Calculations on a surface Zn atom (bonded to 3 O, and to F of the adsorbate; 1.6 Å below the adsorbate-free surface's top heavy atom; one of 2 alike) beside reacted ClF3 (split into ClF2 (on In and O) and F (on Zn)) on bare amorphous InGaZnO4 substrate (θ = 0.86 nm⁻²) with HSE06 ΔSCF on r2SCAN+rVV10 geometries (remark: its lab check passed, but had no case like this; one small patch, and a learned potential made the glass; other products may be lower) yield a Zn 2p3/2 core-level shift with respect to the substrate line of 0.25 eV. Calculations on an unsupported 6-cation-layer HfO2 (100) slab cleaved from the monoclinic P21/c phase (replacement of 3 O by 2 N at an areal density of 1 per 27 Å² on each face) with HSE06 on r2SCAN+rVV10 geometries (remark: not checked against measurements) yield a surface energy σ (mean of both faces, relative to the crystal and free NH3 and H2O at 0 K) of 4.5 J m⁻², an energy with respect to the bulk monoclinic (P21/c) phase and isolated NH3 and H2O molecules at 0 K of 1283.9 meV per cation, an energy to replace 3 O of the bare film with 2 N, using NH3 and producing H2O (negative if favored) of 4.610 eV, a magnitude of the vacuum-level offset between the two faces of 0.12 eV and an ionisation potential shift relative to the clean slab (measured from the bulk valence band maximum, averaged over the two faces) of -2.05 eV. With r2SCAN+rVV10, we obtain for one HCl molecule in SiO2 in the amorphous state (at rest in the lowest-energy site of one cell, centered 3.31 Å from the nearest atom of the pristine glass, shortest contact H–O 2.06 Å) (remark: a learned potential made the glass) a Bader charge q_mol of the molecule of -0.01 e, a molecular bond length of 1.291 Å, a largest single-atom displacement of the glass network of 0.04 Å and an energy cost of deforming the glass of 0.02 eV. Calculations on Ti at the (10-12)[1-210] symmetric tilt boundary in hexagonal close-packed Ru (substitutional (Ru replaced), solute loading 1.46 atoms per nm²) with LAK + Landauer transport (remark: the same calculation in r2SCAN missed its lab check on pure metals' clean boundaries; may not be converged) yield an excess specific resistance relative to the clean boundary of 0.017 fΩ m², an area-specific resistance of 0.567 fΩ m², an average reflection probability R of 49.8 % and an area-normalized Landauer conductance of 0.8785 ×10¹⁵ S/m². With DFT-r2SCAN, we obtain for interstitial F in amorphous In-Ga-Zn oxide (In:Ga:Zn = 2:2:1) (at a site where it rests at charge -1 as a fluoride ion, with F bonded to Zn at 1.96 Å, In at 2.10 Å, Fermi level at the conduction band minimum, against ½F2) (remark: a learned potential made the glass; not checked against measurements; one site in one model) a formation energy of the defect in the -1 charge state of -3.27 eV. Calculations on a nitrogen interstitial next to an oxygen interstitial in diamond cubic Si (charge 0, spin 1/2, about Cs symmetry, nucleus: Si with 4 Si at 2.34 to 2.36 Å, 3.78 Å from the atom with the most spin, mean of 2 alike) with DD-PBE0 on HSE06 geometries (remark: this charge is never the stable one) yield a site spin magnetisation (Voronoi-cell integration) of 0.031 electrons.